Computed values

DFT (r2SCAN) predicts that Mn3Rh3Si2B (P-62m, no. 189) has a bulk modulus K of 177 GPa.